Compound	Symmetry	System	Functional	Result
tetragonal MoCo3Al2	P4/mmm	(101) face, t_film = 5.2 Å	DFT-r2SCAN	surface energy per unit area 2.98 J/m²
orthorhombic Ti3Hf2C2N3	Imm2	neutral Hf_Ti defect (site 1 of 3), calculated in a cell of 50 atoms	DFT-HSE06	density of states within about 0.4 eV of the Fermi energy 0.270 states/eV per atom